[r²SCAN molecular dynamics] Si(111), with one H on each top Si atom, then modified (H replaced by Br: 2.6 per nm²), recoil ejection of SiBr from the surface, kick along the outward normal to the group SiBr as a whole, which has 3 Si-Si bonds to the surface and whose Si lies 2.25 Å below the highest atom, 1.15 nm² cell at 0 K, one trajectory after a recoil of 18.73 eV: kinetic energy of the SiBr along the normal (at 73.88 fs) = 9.03 eV, kinetic energy of the SiBr along the normal (at 86.32 fs) = 8.52 eV, kinetic energy of the SiBr along the normal (at 99.38 fs) = 8.26 eV